AlNiMo (P-6m2) by HSE06 (remark: doubtful) -> volume 13.6 Å³/atom
NiCuPt2Zr8 (I4/mmm) by MACE-MPA-0 (machine-learned potential) -> volume 19.6 Å³/atom
NiIrMnNb (Pmmm) by PBEsol -> volume 13.1 Å³/atom
Mg3CaSe4 (Pm-3m) by r2SCAN -> volume 22.0 Å³/atom